MgMn2Al5 in I4/mmm by SOGGA11 -> net magnetic moment 0.00 μB per atom
tetragonal Mn2NpSi2 in P4/mmm, no. 123 by r2SCAN -> net magnetic moment 1.01 μB per atom
orthorhombic Zn5FeZr6 in Immm, no. 71 by HSE06 -> net magnetic moment 0.02 μB per atom
UAgGa in P63/mmc by PBEsol+SOC -> net magnetic moment 0.82 μB per atom
NiNbGe2 in P4/nmm, spins alternating (100) planes by PBEsol -> net magnetic moment 0.00 μB per atom
orthorhombic CoFe14Mn in Cmmm, no. 65, ε_[100] = -1%, uniaxial by PBEsol -> net magnetic moment 2.05 μB per atom
BaCo6As2 in P4/mmm by PBEsol -> net magnetic moment 0.75 μB per atom
tetragonal Zn3Cr in I4/mmm, no. 139, antiferromagnetic order between adjacent (100) planes by r2SCAN -> net magnetic moment 0.00 μB per atom